We ran r2SCAN on CeCrOSe2 in C2/m and found that its minimum chromium–oxygen bond distance d_min is 2.00 angstrom, its minimum cerium–oxygen bond distance d_min is 2.35 angstrom and its minimum chromium–selenium bond distance d_min is 2.55 angstrom.